Within ωB97M-V with measured sublimation enthalpies, the net reaction RhF₆(gas) + 3 CH₃CH₂OH(gas) → Rh(solid) + 3 CH₃CHO(gas) + 6 HF(gas) (remark: this method missed its lab check) is found to have a reaction enthalpy at 298 K of -8.27 eV.
Within ωB97M-V with measured sublimation enthalpies, the reaction Ru(CH2CHCHCH2)(PhEt)(g) + 16 CH3CH(CH3)OH(g) → Ru(s) + 16 CH3C(CH3)O(g) + 12 CH4(g) (PhEt: ethylbenzene) (remark: this method missed its lab check) is found to have a reaction enthalpy at 298 K of -2.56 eV.
the reaction MoCl₅(g) + 13/2 SiHCl₃(g) → MoSi₂(s) + 9/2 SiCl₄(g) + 13/2 HCl(g) was studied in CCSD(T) with measured sublimation enthalpies and rev-vdW-DF2's formation energy of the solid, where its reaction enthalpy at 298 K equals -1.56 eV.
Within CCSD(T) with measured sublimation enthalpies and rev-vdW-DF2's formation energy of the solid, the reaction Ta(CH3)3Cl2(g) + 4 [Al(CH3)2Cl]2(g) → Al3Ta(s) + 5 Al(CH3)Cl2(g) + 14 CH3(g) is found to have a reaction enthalpy at 298 K of 26.88 eV.
the reaction IrH(PF3)4(g) + 6 H2(g) + 11/3 NH3(g) → Ir(s) + 11/6 N2(g) + 4 PH3(g) + 12 HF(g) was studied in ωB97M(2) with measured sublimation enthalpies (remark: the same calculation in ωB97M-V missed its lab check), where its reaction enthalpy at 298 K equals 10.60 eV.
the reaction Mo(PhEt)2(g) + 1/4 (CH3)3CNH2(g) → Mo(s) + 11/2 CH3CCH(g) + 1/4 CH3CN(g) (PhEt: ethylbenzene) was studied in CCSD(T) with measured sublimation enthalpies, where its reaction enthalpy at 298 K equals 9.05 eV.
the reaction 3 RhCl(PF3)2(g) + 11/2 SiH4(g) → Rh3Si4(s) + 6 PF3(g) + 3/2 SiCl2(g) + 11 H2(g) was studied in ωB97M-V with measured sublimation enthalpies and rev-vdW-DF2's formation energy of the solid (remark: this method missed its lab check), where its reaction enthalpy at 298 K equals -7.62 eV.
Within ωB97M(2) with measured sublimation enthalpies and rev-vdW-DF2's formation energy of the solid, the reaction NiCp2(g) + 2/3 Si3H8(g) → NiSi2(s) + 2 CpH(g) + 5/3 H2(g) (remark: the same calculation in ωB97M-V missed its lab check) is found to have a reaction enthalpy at 298 K of -1.47 eV.
Within CCSD(T) with measured sublimation enthalpies and rev-vdW-DF2's formation energy of the solid, the reaction TiCpCl3(g) + 12 Al(CH3)2Cl(g) + 5 H2(g) → Al3Ti(s) + 6 Al(CH3)Cl2(g) + 3 AlCl(g) + 23 CH3(g) is found to have a reaction enthalpy at 298 K of 41.78 eV.
Within CCSD(T) with measured sublimation enthalpies and rev-vdW-DF2's formation energy of the solid, the reaction Ni(PF3)4(g) + 1/3 Si3H8(g) → NiSi(s) + 4 PF3(g) + 4/3 H2(g) is found to have a reaction enthalpy at 298 K of 0.48 eV.
Within ωB97M-V with measured sublimation enthalpies and rev-vdW-DF2's formation energy of the solid, the reaction Ti(CH3CH(CH3)O)4(g) + 2 SiH2I2(g) → TiSi2(s) + 4 CH3C(CH3)O(g) + 2 H2(g) + 4 HI(g) (remark: this method missed its lab check) is found to have a reaction enthalpy at 298 K of 6.56 eV.
the reaction NbCp(CO)4(g) + 2 SiH4(g) → NbSi2(s) + 5/3 CH3CCH(g) + 4 CO(g) + 19/6 H2(g) was studied in ωB97M-V with measured sublimation enthalpies and rev-vdW-DF2's formation energy of the solid (remark: this method missed its lab check), where its reaction enthalpy at 298 K equals 1.80 eV.